First-principles data

Ca3InO (Pm-3m, #221) was studied in GGA-PBEsol, where its lowest optical phonon frequency at Γ (imaginary shown as negative) equals 115.9 cm⁻¹.
CaBi2ZrO6 (R-3, #148) was studied in SG4, where its lowest optical phonon frequency at Γ (imaginary shown as negative) equals 86.86 cm⁻¹.